We ran DD-PBE0 on HSE06 geometries on a vacancy–Zr defect pair (V_O–Zr_Y) in C-type Y2O3 (charge 0, spin 1/2, on the Y site with 6 O at a mean 2.28 Å, about C1 symmetry, nucleus: Y with 5 O at 2.26 to 2.32 Å, 3.75 Å from the atom with the most spin) (remark: the isotropic part lacks core polarization) and found that its ⁸⁹Y isotropic hyperfine coupling constant is -62.1 MHz and its ⁸⁹Y dipolar hyperfine coupling constant T (A∥ = A_iso + 2T) is -3.53 MHz.